DFT results

dissociative attachment process e + TaHCl3 → H⁻ + TaCl3 in the gas phase
functional: CCSD(T)//ωB97X-D3(BJ)
remark: not checked against measurements; a ground state's spin is unsure
reaction threshold energy from thermochemistry at 0 K: 2.07 eV

dissociative electron ionisation of an isolated TaCl3Br2 molecule into TaCl3Br⁺, atomic bromine and 2 outgoing electrons
functional: ωB97M-V//ωB97X-D3(BJ)
remark: not checked against measurements
reaction threshold energy from thermochemistry at 0 K: 9.92 eV

dissociative attachment process e + MnOCl → Cl + MnO⁻ in the gas phase
functional: PBE0-D3(BJ)//ωB97X-D3(BJ)
remark: not checked against measurements
reaction threshold energy from thermochemistry at 0 K: 2.55 eV

gas-phase dissociative ionization e⁻ + GaPhCl2 → GaPhCl + Cl⁺ + 2 e⁻
functional: r2SCAN-D4//ωB97X-D3(BJ)
remark: not checked against measurements
reaction threshold energy from thermochemistry at 0 K: 17.40 eV

dissociative attachment process e + CCl2BrI → I + CCl2Br⁻ in the gas phase
functional: r2SCAN-D4//ωB97X-D3(BJ)
remark: not checked against measurements
reaction threshold energy from thermochemistry at 0 K: -0.61 eV

dissociative electron ionisation of an isolated CoCl2(NH2) molecule into CoCl2⁺, neutral NH2 and 2 outgoing electrons
functional: B2GP-PLYP-D3(BJ)//ωB97X-D3(BJ)
remark: not checked against measurements; an electronic state is unsure
reaction threshold energy from thermochemistry at 0 K: 11.63 eV

gas-phase dissociative ionization e⁻ + SiH2(SMe2) → SiH(SMe2)⁺ + H + 2 e⁻
functional: B2GP-PLYP-D3(BJ)//ωB97X-D3(BJ)
remark: not checked against measurements
reaction threshold energy from thermochemistry at 0 K: 9.39 eV

the gas-phase dissociative electron attachment e⁻ + MoCl2(OMe) → MoCl(OMe)⁻ + Cl
functional: ωB97M-V//ωB97X-D3(BJ)
remark: not checked against measurements
reaction threshold energy from thermochemistry at 0 K: 2.81 eV

gas-phase dissociative electron attachment e⁻ + SiMe2(OH)2 → SiMe2(OH) + OH⁻
functional: CCSD(T)//ωB97X-D3(BJ)
remark: not checked against measurements
reaction threshold energy from thermochemistry at 0 K: 4.00 eV

the gas-phase dissociative ionization e⁻ + BCl(OtBu) → B(OtBu)⁺ (as loosely held pieces) + Cl + 2 e⁻
functional: CCSD(T)//ωB97X-D3(BJ)
remark: not checked against measurements
reaction threshold energy from thermochemistry at 0 K: 11.31 eV

the gas-phase dissociative ionization e⁻ + C2F2 → CF⁺ + CF + 2 e⁻, parent molecule: difluoroacetylene
functional: B2GP-PLYP-D3(BJ)//ωB97X-D3(BJ)
remark: this method's mean absolute error is over its lab check's limit
reaction threshold energy from thermochemistry at 0 K: 14.16 eV

gas-phase dissociative ionization e⁻ + AlMe3(PMe3) → AlMe3 + PMe3⁺ + 2 e⁻
functional: B2GP-PLYP-D3(BJ)//ωB97X-D3(BJ)
remark: not checked against measurements
reaction threshold energy from thermochemistry at 0 K: 8.64 eV